## Y$_{3}$PuS$_{6}$ (space group P2$_{1}$/m)
r²SCAN results
average Bader volume per Y atom: 14.5 Å³
average Bader volume per Pu atom: 20.3 Å³
average Bader volume per S atom: 28.7 Å³

## Ni$_{8}$PdPt$_{6}$ (space group C2/m)
r²SCAN results
average Bader volume per Ni atom: 10.3 Å³
average Bader volume per Pd atom: 13.9 Å³
average Bader volume per Pt atom: 16.4 Å³

## NaErS$_{2}$ (space group R$\bar{3}$m)
r²SCAN results
average Bader volume per Na atom: 9.2 Å³
average Bader volume per Er atom: 14.7 Å³
average Bader volume per S atom: 32.3 Å³

## Ba$_{6}$Au$_{3}$Br$_{2}$ (space group C2/m)
r²SCAN results
average Bader volume per Ba atom: 38.4 Å³
average Bader volume per Au atom: 48.4 Å³
average Bader volume per Br atom: 44.7 Å³

## FeSi-type RuGe
r²SCAN results
average Bader volume per Ru atom: 15.5 Å³
average Bader volume per Ge atom: 13.1 Å³

## RbTlMnCl$_{4}$ (space group P2$_{1}$/m)
r2SCAN+U+rVV10 results
average Bader volume per Rb atom: 27.4 Å³
average Bader volume per Tl atom: 32.2 Å³
average Bader volume per Mn atom: 13.5 Å³
average Bader volume per Cl atom: 33.5 Å³

## Ba$_{12}$Pd$_{5}$Ag (space group C2/m)
r2SCAN+rVV10 results
average Bader volume per Ba atom: 46.9 Å³
average Bader volume per Pd atom: 43.2 Å³
average Bader volume per Ag atom: 47.2 Å³

## La$_{3}$Co (space group Cmcm)
r²SCAN results
average Bader volume per La atom: 32.7 Å³
average Bader volume per Co atom: 24.4 Å³

## Ca$_{2}$AuGa$_{2}$ (space group C2/m)
r²SCAN results
average Bader volume per Ca atom: 15.0 Å³
average Bader volume per Au atom: 30.6 Å³
average Bader volume per Ga atom: 27.8 Å³

## SrRh2Zn3 (space group P6/mmm)
r²SCAN results
average Bader volume per Sr atom: 18.6 Å³
average Bader volume per Rh atom: 20.4 Å³
average Bader volume per Zn atom: 15.8 Å³

## YbSe$_{4}$Cl$_{6}$ (space group P$\bar{1}$)
r2SCAN+rVV10 results
average Bader volume per Yb atom: 14.3 Å³
average Bader volume per Se atom: 25.5 Å³
average Bader volume per Cl atom: 30.3 Å³

## KLaSiTe$_{4}$ (space group P2$_{1}$)
r2SCAN+rVV10 results
average Bader volume per K atom: 23.1 Å³
average Bader volume per La atom: 23.8 Å³
average Bader volume per Si atom: 15.1 Å³
average Bader volume per Te atom: 46.9 Å³

## CeMoO$_{4}$Cl (space group P2$_{1}$/c)
r2SCAN+U results
average Bader volume per Ce atom: 17.7 Å³
average Bader volume per Mo atom: 9.8 Å³
average Bader volume per O atom: 14.0 Å³
average Bader volume per Cl atom: 27.3 Å³

## LaPd$_{8}$Bi$_{2}$ (space group Immm)
r²SCAN results
average Bader volume per La atom: 20.8 Å³
average Bader volume per Pd atom: 18.2 Å³
average Bader volume per Bi atom: 20.5 Å³

## TlTaPS$_{5}$ (space group C2/m)
r2SCAN+rVV10 results
average Bader volume per Tl atom: 31.2 Å³
average Bader volume per Ta atom: 12.9 Å³
average Bader volume per P atom: 9.8 Å³
average Bader volume per S atom: 28.0 Å³

## CaSbO2I (space group Cmcm)
r²SCAN results
average Bader volume per Ca atom: 13.4 Å³
average Bader volume per Sb atom: 18.7 Å³
average Bader volume per O atom: 14.3 Å³
average Bader volume per I atom: 42.4 Å³

## Sr2IrGa6 (space group P-3m1)
r²SCAN results
average Bader volume per Sr atom: 18.1 Å³
average Bader volume per Ir atom: 26.1 Å³
average Bader volume per Ga atom: 19.9 Å³

## SrYMg$_{2}$ (space group P4/mmm)
r²SCAN results
average Bader volume per Sr atom: 24.9 Å³
average Bader volume per Y atom: 26.2 Å³
average Bader volume per Mg atom: 38.4 Å³

## TiTaMn (space group Imma)
r²SCAN results
average Bader volume per Ti atom: 11.8 Å³
average Bader volume per Ta atom: 19.8 Å³
average Bader volume per Mn atom: 16.5 Å³

## Ti$_{6}$Al$_{7}$ (space group R$\bar{3}$m)
r²SCAN results
average Bader volume per Ti atom: 14.0 Å³
average Bader volume per Al atom: 17.8 Å³

## NaCaAlH6 (space group F-43m)
r²SCAN results
average Bader volume per Na atom: 8.7 Å³
average Bader volume per Ca atom: 13.5 Å³
average Bader volume per Al atom: 4.1 Å³
average Bader volume per H atom: 10.8 Å³

## ZrSb (space group P6$_{3}$/mmc)
r2SCAN+rVV10 results
average Bader volume per Zr atom: 16.2 Å³
average Bader volume per Sb atom: 33.3 Å³

## FeIn$_{2}$TiO$_{6}$ (space group P1)
r2SCAN+U results
average Bader volume per Fe atom: 9.8 Å³
average Bader volume per In atom: 11.9 Å³
average Bader volume per Ti atom: 7.0 Å³
average Bader volume per O atom: 12.7 Å³

## Ba6IrAu2 (space group Pnnm)
r²SCAN results
average Bader volume per Ba atom: 45.0 Å³
average Bader volume per Ir atom: 46.1 Å³
average Bader volume per Au atom: 52.7 Å³

## Y3InO (space group Ama2)
r2SCAN+rVV10 results
average Bader volume per Y atom: 20.7 Å³
average Bader volume per In atom: 49.5 Å³
average Bader volume per O atom: 13.4 Å³

## C6H7NS (space group Pc)
r2SCAN+rVV10 results
average Bader volume per C atom: 11.0 Å³
average Bader volume per H atom: 5.1 Å³
average Bader volume per N atom: 14.1 Å³
average Bader volume per S atom: 31.5 Å³

## Sc4Co2Pd (space group R-3m)
r²SCAN results
average Bader volume per Sc atom: 12.3 Å³
average Bader volume per Co atom: 26.0 Å³
average Bader volume per Pd atom: 23.5 Å³

## Pa$_{2}$Pt$_{4}$BeSi$_{3}$ (space group P$\bar{4}$m2)
r²SCAN results
average Bader volume per Pa atom: 19.9 Å³
average Bader volume per Pt atom: 23.2 Å³
average Bader volume per Be atom: 2.9 Å³
average Bader volume per Si atom: 10.7 Å³

## Sr$_{3}$Ir$_{2}$In$_{3}$ (space group C2/m)
r²SCAN results
average Bader volume per Sr atom: 21.1 Å³
average Bader volume per Ir atom: 28.3 Å³
average Bader volume per In atom: 35.6 Å³

## Zr$_{2}$Ti (space group Cmcm)
r²SCAN results
average Bader volume per Zr atom: 22.9 Å³
average Bader volume per Ti atom: 18.7 Å³

## GaTi$_{4}$Se$_{8}$ (space group R$\bar{3}$m)
r²SCAN results
average Bader volume per Ga atom: 16.9 Å³
average Bader volume per Ti atom: 9.8 Å³
average Bader volume per Se atom: 30.5 Å³

## C$_{8}$H$_{4}$F$_{6}$N$_{4}$Zn (space group P6$_{4}$)
r2SCAN+rVV10 results
average Bader volume per Zn atom: 10.5 Å³
average Bader volume per C atom: 8.2 Å³
average Bader volume per N atom: 12.9 Å³
average Bader volume per H atom: 6.7 Å³
average Bader volume per F atom: 15.3 Å³